First-principles data

AsGa$_4$NP$_2$ in Pm by revPBE+D3 (remark: doubtful: it includes the strain energy of another functional's geometry) => enthalpy of mixing ΔH$_{mix}$ from the Pmm2 end members Ga$_4$P$_3$As and Ga$_4$N$_3$As 63.92 meV atom⁻¹
TaMoN$_2$ (tantalum molybdenum nitride) in P$\bar{3}$m1, (10$\bar{1}$0) facet, 10.0 Å thick by PBE => vacuum work function 4.20 eV
Ag5In3 in P-3m1 by PBE => unit-cell parameter a 3.117 Å, c lattice constant 20.09 Å, crystal density 8.677 g/cm3, mean distance to the closest neighbouring atom 2.971 Å, minimum interatomic distance 2.896 Å
ScGe2SbTe5 in P3m1, Ga substituting for Ge (site 2 of 2), 1 in 8 by MACE-MPA-0 (machine-learned potential) (remark: doubtful: it includes the strain energy of another functional's geometry) => ΔE$_{sub}$ -0.31 eV
NbC (niobium carbide) in P6$_3$/mmc, (10$\bar{1}$0) facet, 6.4 Å thick by PBE => vacuum work function 3.89 eV [lab value: NbC (Fm-3m): work function 4.02 eV (298 K)]
In2AlGaP4 in Cm, (010) surface, 10.1 Å film by r2SCAN+D4 => surface formation energy 0.93 J m⁻²
MoCoNiCu in I-4m2, (100) surface, 5.4 Å film by PBE => DOS within ~0.2 eV of E$_F$ 1.349 states/eV per atom
Re-Ni-Ga-Al compound Re$_2$Ni$_4$GaAl in C2/m, (100) facet, 3.5 Å thick by PBEsol => DOS within ~0.2 eV of E$_F$ 1.402 states/eV per atom
SiSn in Fm$\bar{3}$m by PBE => average volume per atom 22.6 Å^3/atom
1T-S$_2$Sn by PBEsol+D3 => calculated minimum direct band gap 1.493 eV [lab value: smallest direct gap 2.88 eV (CdI2 type (C6), direct transition, optical absorption)]
WTe2 in Pmn21, sheet, 1 layer by PBE+D3(BJ) => formation energy from the elements 0.04 eV per atom
Hf$_2$S$_3$Se$_3$Sn in Cm by PBE+D3(BJ) (remark: doubtful: the gap is so narrow that the bands may be inverted) => hole conductivity effective mass (directional harmonic mean) 0.386 m₀
Mn-Co-Pd-Pt compound MnCoPd$_3$Pt$_3$ in P$\bar{4}$m2 by revPBE => DOS within ~0.4 eV of E$_F$ 1.077 states/eV per atom, spin polarization near E$_F$ -26.39 %, largest local spin magnetic moment μ$_{spin}$ 3.828 μB
Se in P3121 by PBE+D3(BJ) => unit-cell parameter a 4.062 Å, c lattice constant 5.129 Å [lab value: a = 4.364, c = 4.959 Å (grey, hexagonal (A8), 293 K)]
GeO$_4$Si in P2$_1$, (100) facet, 4.3 Å thick by r2SCAN => mean distance to the closest neighbouring atom 1.644 Å, height difference between the highest and lowest nuclei in the film 2.326 Å, minimum interatomic distance 1.596 Å
Al$_2$As$_3$In$_3$P$_2$ in Cm by r2SCAN => effective mass of electrons 0.09 m₀